With r²SCAN ΔSCF on r²SCAN+rVV10 geometries, we obtain for a surface Zn atom (bonded to 3 O, and to N of the adsorbate; 1.3 Å below the adsorbate-free surface's top heavy atom) beside intact adsorbed trisilylamine on hydroxylated (0001) surface of wurtzite ZnO with 5.6 bridging OH groups per nm² (at a coverage of 0.92/nm²) (remark: its lab check passed, but had no case like this; the slab has an unscreened polarization field; the slab's own field lowers the top's lines by roughly 0.2 eV against the substrate's; at best metastable, as a reacted form is lower; a bond of the surface opens) an EB(Zn 2p3/2) − EB(substrate Zn 2p3/2) of 0.45 eV and an initial-state component of the Zn 2p3/2 binding energy shift with respect to the substrate line of 0.47 eV.